{"compound": "LaLuSe3", "space_group": "Cmcm", "method": "DD-r²SCANH with spin-orbit coupling", "computed VBM–CBM gap [eV]": 1.34}